DFT results

Calculations on MgAlCrO4 (P-4m2) with r2SCANh yield a calculated smallest valence-to-conduction band separation at the same k-point of 4.85 eV and a density ρ of 4.04 g cm⁻³.

With r2SCAN+rVV10, we obtain for AcAuN (C2/m) a calculated smallest valence-to-conduction band separation at the same k-point of 0.57 eV.

With DFT-HSE06, we obtain for LiAlTiO4 (Imma) a calculated smallest valence-to-conduction band separation at the same k-point of 4.34 eV.

With r2SCAN+U, we obtain for MnVO3 (P-1) a calculated smallest valence-to-conduction band separation at the same k-point of 1.33 eV.